Crystal & Symmetry & System & Functional & Remark & Result \\
\hline
Cs$_{2}$GeClBr$_{5}$ & I4mm, #107 & - & DFT (PBEsol) & without LO-TO splitting & maximum zone-center phonon frequency (no LO-TO splitting) 273 cm⁻¹ \\
In$_{3}$Sb$_{2}$ & P$\bar{3}$m1, #164 & - & rev-vdW-DF2 & - & electronic DOS in a window of about ±0.2 eV centered on the Fermi energy 0.360 states/eV per atom \\
RuTiCN & P$\bar{3}$m1, #164 & - & revTPSS & doubtful: it includes the strain energy of another functional's geometry & heat of formation -0.2 eV/atom \\
Au$_{4}$H$_{4}$Se$_{3}$S & Cm, #8 & - & rev-vdW-DF2 & - & harmonic mean of the directional hole effective masses 0.387 m_e \\
ordered Mg$_{0.25}$Zn$_{0.75}$Te & P$\bar{4}$3m, #215 & - & DFT (PBEsol) & without LO-TO splitting & maximum zone-center phonon frequency (no LO-TO splitting) 266 cm⁻¹ \\
Zn$_{2}$Ni$_{3}$CoSc$_{6}$ & I4mm, #107 & +1.6% biaxial strain parallel to (001) & r2SCAN meta-GGA & - & lowest zone-center optical phonon frequency (negative if imaginary) 75.92 cm⁻¹ \\
W$_{3}$Nb & Fm$\bar{3}$m, #225 & - & PET-OMAD-S (machine-learned potential) & - & bulk modulus B$_{0}$ 258 GPa \\
CdB$_{2}$SiO$_{6}$ & R$\bar{3}$, #148 & lattice parameters set to CdB$_{2}$GeO$_{6}$ values & r2SCAN meta-GGA & - & ⟨d$_{NN}$⟩ 1.531 angstrom; average Si-site bond length (6 nearest neighbors) 1.814 angstrom \\